trigonal Ga<sub>2</sub>AlAs<sub>3</sub>(11-20) surface (P3m1), 10.2 Å slab; PBE+D4; ionization energy 4.92 eV
rock-salt KF(110) surface, 11.3 Å slab; DFT (PBEsol); ionization energy 5.64 eV; vs measured: KF (Fm-3m): ionisation energy = 10.44 eV (photoelectric threshold)
trigonal InGaSb<sub>2</sub>(11-20) surface (P3m1), 4.5 Å slab; DFT (PBEsol); ionization energy 5.07 eV
defect stannite ZnIn<sub>2</sub>Se<sub>4</sub>(101) surface, 15.3 Å slab; DFT (PBEsol); ionization energy 5.75 eV